Simulation summary

Q: What does r2SCAN meta-GGA give for Co4Al2SiGe3 (Cm)?
A: The average distance from Si to its 11 nearest neighbors is 2.582 Å and the average distance from Ge to its 11 nearest neighbors is 2.613 Å.

Q: What does r2SCAN meta-GGA give for Co4Al2Si3Ge (Cm)?
A: The average distance from Si to its 11 nearest neighbors is 2.558 Å and the average distance from Ge to its 11 nearest neighbors is 2.587 Å.